Calculated properties

Compound  Symmetry  Theory  Remark  Maximum zone-center phonon frequency (no LO-TO splitting) [cm^-1]
NbO(AsO₄)  P4/n, tetragonal  r2SCAN  without LO-TO splitting  980